Simulation summary

CdO [P63/m], (0001) surface, 7.4 Å film | DFT-r2SCAN | E_vac − E_VBM: 5.99 eV
Sb2Sr [P21/m], (110) facet, 6.4 Å thick film | DFT-r2SCAN | E_vac − E_VBM: 4.28 eV